DFT-PBEsol gives yttrium scandate [R3c, No. 161] a ΔHf of -3.6 eV per atom.
SevenNet-l3i5 (machine-learned potential) predicts that cubic titanium dioxide [Fm-3m, No. 225] has a ΔHf of -2.8 eV per atom. In the lab, TiO2 (phase not stated) shows a formation enthalpy of -3.246 eV/atom (298.15 K).
DFT-PBE predicts that Ag2AuI3 [P-3m1, No. 164] (remark: doubtful: it includes the strain energy of another functional's geometry) has a ΔHf of -0.1 eV per atom.
rev-vdW-DF2 gives Sn2Si3CGe4 [R3m, No. 160] (remark: doubtful: it includes the strain energy of another functional's geometry) a ΔHf of 0.4 eV per atom.
PBE+D3(BJ) gives Sb2OSe2 [P4/nmm] a ΔHf of -0.6 eV per atom.
DFT (r2SCAN) predicts that Sr2TiVO6 [P4/mmm, No. 123] has a ΔHf of -3.3 eV per atom.
DFT-PBEsol predicts that CaCu5-type YCu5 has a ΔHf of -0.2 eV per atom.
DFT-PBEsol predicts that InGaTlSb3 [Imm2, No. 44] has a ΔHf of 0.0 eV per atom.